{"compound": "Ba4Rh2AuZn", "space_group": "P-6m2", "system": "neutral Zn vacancy, 32-atom cell", "method": "r2SCAN meta-GGA", "average DOS within approximately ±0.4 eV of the Fermi level [states/eV per atom]": 0.698}
{"compound": "SrIr5Zn7", "space_group": "C2", "system": "neutral zinc-site vacancy (next to 4 Ir, 1 Sr and 5 Zn), 26-atom supercell", "method": "DFT (PBEsol)", "average DOS within approximately ±0.4 eV of the Fermi level [states/eV per atom]": 0.601}